formula	case	method	remark	stable charge state at the VBM of amorphous In3GaZn2O8 [e]	stable charge q with the Fermi energy at the amorphous In3GaZn2O8 conduction-band edge [e]
N_O point defect close to the interface of amorphous HfO2 on amorphous In3GaZn2O8	6.4 Å from interface 1 in a-In3GaZn2O8, coordinated by 1 Ga, 2 In and 1 Zn	HISS	one site in one model; shallow levels aren't counted; includes a wider rearrangement of the stack; a more oxidized form may be more stable; its depth differs with its charge	5	-1
N_O point defect close to the interface of amorphous Al2O3 on amorphous In3GaZn2O8	6.9 Å from interface 1 in a-In3GaZn2O8, coordinated by 1 Ga, 1 In and 2 Zn	TASK	one site in one model; shallow levels aren't counted; includes a wider rearrangement of the stack; a more oxidized form may be more stable	5	-1